Formula & System & Method & Remark & Si-29 contact hyperfine constant [MHz] & ²⁹Si dipolar hyperfine coupling T (A∥ = a_iso + 2T) [MHz] \\
\hline
diamond cubic silicon & F–S complex (Fᵢ–S(Si)), charge 0, spin 1/2, about Cs symmetry, nucleus: Si with 4 Si at 2.36 to 2.37 Å, 5.88 Å from the atom with the most spin, mean of 2 alike & PBEsol on HSE06 geometries & probably depends on the cell's size; sensitive to the k-mesh; the isotropic part lacks core polarization & -21.4 & -0.25 \\
4H-silicon carbide & Pd-on-Si substitution (PdSi), 4H polytype, charge +1, spin 1/2, on the hexagonal site of Si, about C3v symmetry, nucleus: Si with 4 C at 1.88 to 1.89 Å, 4.63 Å from the atom with the most spin, mean of 3 alike & DD-PBE0 on HSE06 geometries & the isotropic part lacks core polarization & -3.67 & -0.72 \\